When a Br atom (in Br3Si; bonded to Si) of reacted SiBr4 (split into Br3Si (on Hf and O) and Br (on Hf)) on hydroxylated monoclinic HfO2(-111), with 2.3 terminal OH and 2.3 bridging OH per nm² (coverage 0.76 per nm²) is calculated with r2SCAN+rVV10 (remark: other products may be lower), the length of the Br–Si bond is 2.32 angstrom and the height above the topmost non-hydrogen atom of the adsorbate-free surface is 2.9 angstrom.